## Ca2PI (R-3m)
r2SCAN+rVV10 results
bulk elastic modulus: 38 GPa

## cubic magnesium sulfide (100) on orthorhombic Y3GaO6(110)
r2SCAN+rVV10 with HSE06 band edges results
barrier height for holes going from the film to the substrate: 1.84 eV
barrier height for electrons going from the substrate to the film: 0.244 eV